With DD-r2SCANH with spin-orbit coupling, we obtain for gallium phosphide (GaP) a lowest direct band-to-band transition energy minus band gap in DD-r2SCANH of 0.58 eV. Calculations on Al2GeS (space group I-42d) with DD-r2SCANH with spin-orbit coupling yield a lowest direct band-to-band transition energy minus band gap in DD-r2SCANH of 0.35 eV. Calculations on Sn2O(PO4)2 (space group C2/m) with DD-r2SCANH with spin-orbit coupling yield a lowest direct band-to-band transition energy minus band gap in DD-r2SCANH of 0.11 eV. Calculations on cadmium thiogallate (CdGa2S4) with DD-r2SCANH with spin-orbit coupling yield a lowest direct band-to-band transition energy minus band gap in DD-r2SCANH of 0.00 eV.